{"formula": "reaction of H3O⁺(aq) with the low-k SiOCH model cluster Si(CH3)(OH)2-CH3 that hydrolyzes the Si–C bond", "case": "3 further explicit waters, etchant at 1 mol/L, dissociative path", "xc": "ωB97M-V/SMD//B3LYP-D4", "remark": "this method missed its lab check; no saddle was found, so a constrained structure stands in for it; probably too high, as the hydronium must stay beside the bond", "ΔE_el(TS2, Si–O formation) vs. separated reactants [kJ mol⁻¹]": 72.9}
{"formula": "HF2⁻-mediated aqueous cleavage, with NH4⁺, of the Si-Si bond of SiF-Si at a cage corner, in a ten-atom silicon cluster model capped with H mimicking a (111) face", "case": "3 further explicit waters, etchant at 1 mol/L, its parts already together, associative path", "xc": "ωB97M-V/SMD//B3LYP-D4", "remark": "this method missed its lab check; no saddle was found, so a constrained structure stands in for it", "electronic energy of transition state 2, where the silicon–silicon bond breaks, relative to infinitely separated reactants [kJ mol⁻¹]": 29.2}
{"formula": "F⁻-induced scission of the Si-Br bond of the halogen-etched Si model cluster SiH2(SiH3)-Br in water", "case": "3 further explicit waters, etchant at 1 mol/L, associative path", "xc": "ωB97M-V/SMD//B3LYP-D4", "remark": "this method missed its lab check; no saddle was found, so a constrained structure stands in for it", "ΔE_elec of the Si–Br bond-breaking transition state TS2 vs. separated reactants [kJ mol⁻¹]": -98.9}
{"formula": "splitting of the Si–Cl bond in Si(SiH3)3–Cl (a cluster mimicking Si after halogen-based etching) on reaction with HF under aqueous conditions", "case": "3 further explicit waters, etchant at 1 mol/L, associative path", "xc": "ωB97M-V/SMD//B3LYP-D4", "remark": "this method missed its lab check; no saddle was found, so a constrained structure stands in for it", "ΔE_elec of the Si–Cl bond-breaking transition state TS2 vs. separated reactants [kJ mol⁻¹]": -50.5}